DFT results

Within PBEsol on r2SCAN+rVV10 geometries, an unsupported 6-cation-layer HfO2 (-111) slab cleaved from the monoclinic P21/c phase (clean surfaces, 2 In substituting for Hf and 1 O vacancy per 44 Å² cell, dopants in the surface cation layer) (remark: the same calculation in r2SCAN+rVV10 missed its lab check) is found to have a segregation energy from the film's middle (negative if favorable) of -0.952 eV per In.